First-principles data

Q: What does r2SCAN+D4 give for rhombohedral Sc$_{2}$GeSe$_{4}$ [R$\bar{3}$m, rhombohedral]?
A: The calculated E$_{g}$^dir is 1.56 eV.